Calculated properties

r²SCAN run on Li3LuNd2S4Se2 (0001) in P-3m1 finished: surface energy γ = 0.32 J/m2
r²SCAN run on Gd2S2Te in Immm finished: V/N = 31.4 Å^3/atom
HSE run on lithium barium niobium oxide (LiBaNbO4) in P4/nmm finished: calculated energy gap = 2.99 eV
GGA-PBE run on NaGd3N2F4 in C2/m finished: V/N = 14.8 Å^3/atom
r²SCAN+rVV10 run on Rh2MnSb in I4/mmm finished: theoretical density = 10.50 g cm⁻³, E_hull (compound itself excluded from the hull) = 21 meV atom⁻¹, cohesion energy = 4.99 eV per atom, density of states at the Fermi level = 0.32 per eV per atom
PBE linear response run on Fe-Ni compound Fe3Ni in R-3m, transition: Curie finished: θCW (linear response) = 1540 K, width of the magnon spectrum calculated by linear response = 587 meV
r²SCAN+rVV10 run on CaCsH3O3 in R3c finished: ΔEf = -1.82 eV per atom
r²SCAN+rVV10 run on alpha-Cl4Th finished: ΔEf = -2.59 eV per atom [measured: formation enthalpy = -1186.8 kJ/mol (tetragonal, 298 K)]